the reaction Ru(C6H6)(chd)* → Ru(C6H6)* + chd* on Ru(0001) precovered with 7.5 O per nm² (1.59 nm² cell, chd: 1,3-cyclohexadiene) was studied in optB88-vdW//rev-vdW-DF2 (remark: the same calculation in rev-vdW-DF2 missed its lab check on clean surfaces' barriers; the clean surface's value is doubtful; it binds differently on the clean surface), where its transition-state energy relative to that on the clean surface, both referenced to the gas phase equals 2.16 eV.

Within optB88-vdW//rev-vdW-DF2, the decomposition of adsorbed Ir(acac)3 to adsorbed Ir(acac)2 and adsorbed acetylacetonate on the iridium (111) surface precovered with 5.0 oxygen atoms per square nanometer (1.61 nm² cell, acac: acetylacetonate) (remark: the same calculation in rev-vdW-DF2 missed its lab check on clean surfaces' barriers; the clean surface was searched harder than the layer; DFT didn't follow the whole path; the clean surface's value is doubtful) is found to have a transition-state energy relative to that on the clean surface, both referenced to the gas phase of 0.28 eV.

the reaction Mo(C6H6)(CO)3* → Mo(cyclo[CCHCHCHCHCH])(CO)3* + H* on Mo(110) precovered with 11.4 O per nm² (simulation cell of 1.75 nm² in the surface plane) was studied in optB88-vdW//rev-vdW-DF2 (remark: the same calculation in rev-vdW-DF2 missed its lab check on clean surfaces' barriers; the layer has a lower arrangement that the search missed; the layer rearranges into a higher form than its reference, and a lower one may exist; the clean surface's cell may differ in width; it binds differently on the clean surface), where its transition-state energy relative to that on the clean surface, both referenced to the gas phase equals 3.98 eV.

the reaction H2* → 2 H* on Rh(111) precovered with 7.9 O per nm² (1.01 nm² cell) was studied in optB88-vdW//rev-vdW-DF2 (remark: the same calculation in rev-vdW-DF2 missed its lab check on clean surfaces' barriers; the layer rearranges into a higher form than its reference, and a lower one may exist; the search may have missed a lower arrangement of the layer; getting through the layer probably has a higher barrier; it binds differently on the clean surface), where its transition-state energy relative to that on the clean surface, both referenced to the gas phase equals 0.62 eV.